Computed values

crystal & symmetry & case & theory & result \\
\hline
La2Ag3Au3Al4 & Amm2 & - & PBE & ΔHf -0.5 eV per atom \\
HfNbNO3 & No. 4 & -1.5% biaxial strain in the (001) plane & r2SCAN & hole effective mass (harmonic mean over directions) 1.483 m_e; E_strained − E_unstrained 7.795 meV atom⁻¹; mean biaxial stress (tension positive) -7.337 GPa \\